First-principles data

CaMgAsCl (space group R-3m), at 1.5 GPa
functional: DD-r2SCANH
calculated minimum direct energy gap: 4.114 eV

LiTl2GaF6 (space group P-3m1)
functional: TASK
calculated minimum direct energy gap: 7.146 eV